Calculated properties

transition-state theory on RPBE//r2SCAN+rVV10 gives the etch step (*O)SiF2(CH3) + HF(g) + H2O(g) → *OH + H2O(g) + SiF3(CH3)(g) (HF breaking the last Si-O back bond, with H2O as the proton's relay) on hydroxylated (101) face of α-cristobalite (SiO2) bearing 4.9 Q³ silanols per nm² (1.63 nm² supercell) (remark: r2SCAN+rVV10 missed its lab check on barriers) a log10 of the rate constant of crossing the barrier in s⁻¹ (from the adsorbed state, 25 °C) of -8.6, a log10 of the rate constant of crossing the barrier in s⁻¹ (from the adsorbed state, 250 °C) of 0.3 and a log10 of the rate constant of crossing the barrier in s⁻¹ (from the adsorbed state, 600 °C) of 5.1.
transition-state theory on rev-vdW-DF2//r2SCAN+rVV10 gives the reaction BCl* → B* + Cl* (decomposition of an adsorbed fragment; the group's Cl moves to a surface Ge atom that is bonded to its site) bridging neighbouring atoms of two dimers in one row (Ge and Ge) on otherwise unpassivated Ge(001)-(2×1) (surface cell area 2.56 nm²) (remark: r2SCAN+rVV10 missed its lab check on barriers; the reference surface relaxed to a lower form; the surface rearranged as it relaxed) a log10 of the rate constant of crossing the barrier in s⁻¹ (300 °C) of 0.4, a log10 of the rate constant of crossing the barrier in s⁻¹ (400 °C) of 2.2 and a log10 of the rate constant of crossing the barrier in s⁻¹ (500 °C) of 3.6.
transition-state theory on HSE06-D3(BJ)//r2SCAN+rVV10 predicts that the reaction WF5* → WF4* + F* (further dissociation; following WF6 → WF5* + F*; the grafted W is bonded to three N of the surface) on bare beta-Si3N4(0001) (surface cell area 1.50 nm²) (remark: not checked against measurements; the starting surface has a lower form) has a log10 of the rate constant of crossing the barrier in s⁻¹ (100 °C) of 2.7, a log10 of the rate constant of crossing the barrier in s⁻¹ (200 °C) of 4.8, a log10 of the rate constant of crossing the barrier in s⁻¹ (300 °C) of 6.2 and a log10 of the rate constant of crossing the barrier in s⁻¹ (400 °C) of 7.2.
transition-state theory on r2SCAN+rVV10 gives the reaction SH* → S* + H* (decomposition of an adsorbed fragment; the group's H moves to a surface Si atom that is two bonds from its site) at the two atoms of one dimer (Si-SH and Si-H) on otherwise clean Si0.5Ge0.5(001)-2×1, strained to the lattice of Si (−2.0%) (2.36 nm² cell) (remark: this method missed its lab check on barriers; one random arrangement of the alloy; the reference surface relaxed to a lower form) a log10 of the rate constant of crossing the barrier in s⁻¹ (400 °C) of 8.2, a log10 of the rate constant of crossing the barrier in s⁻¹ (600 °C) of 9.2, a log10 of the rate constant of crossing the barrier in s⁻¹ (800 °C) of 9.8 and a log10 of the rate constant of crossing the barrier in s⁻¹ (1000 °C) of 10.2.
transition-state theory on HSE06-D3(BJ)//r2SCAN+rVV10 predicts that the reaction AsH* → As* + H* (decomposition of an adsorbed fragment; the group's H moves to a surface Si atom that is two bonds from its site) bridging the two atoms of one dimer (Si and Si) on otherwise clean Si(001)-2×1 (2.36 nm² cell) (remark: r2SCAN+rVV10 missed its lab check on barriers; a spin crossing wasn't calculated; the path was followed in a higher electronic state) has a log10 of the rate constant of crossing the barrier in s⁻¹ (400 °C) of 7.1, a log10 of the rate constant of crossing the barrier in s⁻¹ (600 °C) of 8.4, a log10 of the rate constant of crossing the barrier in s⁻¹ (800 °C) of 9.2 and a log10 of the rate constant of crossing the barrier in s⁻¹ (1000 °C) of 9.8.